compound & symmetry & case & method & result \\
\hline
Ta$_2$CrCu & Fm$\bar{3}$m, cubic & - & r2SCAN meta-GGA & density 13.38 g/cm³; mean distance to the nearest neighbour 2.680 Å; lattice constant a 6.189 Å; mean distance from the Cu site to its 8 nearest neighbours 2.680 Å \\
SnSi5 & Imm2 & -1.5% uniaxial strain along [001] & GGA-PBEsol & energy relative to the unstrained cell 1.604 meV/atom; uniaxial stress, positive in tension -1.500 GPa \\
SrPdNiZn & R3m, rhombohedral & - & MS2 & density of states within about 0.2 eV of the Fermi level 0.625 states/eV per atom; mean Fermi velocity 4.428 10⁵ m/s \\
Ti3V3C5N & P4/mmm & - & HSE06 hybrid DFT & energy of formation -0.87 eV/atom \\